Calculated properties

Q: What does r²SCAN give for the Ru adatom on Al-terminated Os2Al3-type Ru2Al3(001) (ideal cut, lowest-energy termination) (remark: this method missed its lab check on pure metals' adatoms; uses lower magnetic states in which it wasn't relaxed)?
A: The saddle-point energy for migration relative to the initial site is 1.29 eV and the diffusion activation energy Q = E_f + E_m, stoichiometric crystal at 300 °C is 3.62 eV.

Task: estimate the PBEsol result for migration of the Br interstitial in β-gallium oxide (path: the lowest for long-range travel along one line, charge +1) (remark: not a true saddle in this method; not checked against measurements).
Answer: activation barrier for hopping -0.04 eV, migration volume (positive if pressure raises the barrier) -2.8 Å³, strain derivative of the migration barrier for biaxial strain in the (001) plane (tensile positive) 43 meV/% and change in migration barrier per unit tensile strain, uniaxial stress along [100] -62 meV/%